Calculated properties

Crystal; Symmetry; Method; Conduction-band effective mass [mₑ]; measured
strontium thioaluminate; No. 97; MS1; 0.62; -
zinc(II) selenide; No. 166; HSE06+D3; 0.19; ZnSe (zincblende, F-43m): electron mass 0.14 m_e
KGaH2; No. 63; PBEsol; 0.13; -
Cd2Al3InO8; No. 166; SCAN+rVV10; 0.29; -